When Sc2Fe3Pt (space group P63/mmc) is calculated with r2SCAN, the lightness in the CIE L*a*b* color space is 78, the a* is 3, the yellowness (b*) is 4 and the chroma in the CIE L*a*b* colour space is 5.
When Ru3PdGa4 (space group Pmmm) is calculated with r2SCAN, the lightness in the CIE L*a*b* color space is 74, the a* is 0.00, the yellowness (b*) is -1 and the chroma in the CIE L*a*b* colour space is 1.